Simulation summary

With r2SCANh, we obtain for BaGe2SeS4 (C2) a ΔHf of -1.0 eV per atom.
Calculations on KMn2Zn2As3 (potassium manganese zinc arsenide) (Pmma) with DFT-r2SCAN yield a ΔHf of -0.5 eV per atom.
With r2SCAN+rVV10, we obtain for TlLuO2 (R-3m) a ΔHf of -2.7 eV per atom.
Measurements on SiC (phase not stated) find a formation enthalpy of -65.3 kJ/mol (298 K, marked uncertain). With DFT-PBE, we obtain for SiC (P42/mnm) a ΔHf of -0.1 eV per atom.
Calculations on RbGaSiO4 (P6_3) with DFT-PBE yield a ΔHf of -2.3 eV per atom.
With DFT-r2SCAN, we obtain for CsAgZrSe3 (cesium silver zirconium selenide) (Cmcm) a ΔHf of -1.3 eV per atom.
With DFT-r2SCAN, we obtain for Ar2AgVF6 (Fm-3m) a ΔHf of -2.0 eV per atom.
Calculations on intermetallic KHgCd (Ima2) with DFT-r2SCAN yield a ΔHf of -0.2 eV per atom.
With DFT-r2SCAN, we obtain for BeHfN2 (beryllium hafnium nitride) (P6_3mc) a ΔHf of -1.5 eV per atom.
Calculations on Li3Mn2As2 (lithium manganese arsenide) (P4mm) with DFT-r2SCAN yield a ΔHf of -0.6 eV per atom.
With DFT-HSE06, we obtain for LuScF6 (lutetium scandium fluoride) (I-4m2) a ΔHf of -4.1 eV per atom.
With DFT-PBE, we obtain for Cs3Sb2I9 (P-3m1) a ΔHf of -0.9 eV per atom.
Calculations on CsRa2Br5 (cesium radium bromide) (I4/mcm) with DFT-PBE yield a ΔHf of -2.1 eV per atom.
With DFT-PBEsol, we obtain for intermetallic Sc3Co (C2/m) a ΔHf of -0.2 eV per atom.
Measurements on EuPb3 (Pm-3m) find a formation enthalpy of -41.94 kcal/mol, or -0.4547 eV/atom (AuCu3 type, 298 K, DTA). Calculations on EuPb3 (Pm-3m) with DFT-PBE yield a ΔHf of -0.4 eV per atom.
Calculations on NbVCN (P-3m1) with DFT-r2SCAN yield a ΔHf of -0.9 eV per atom.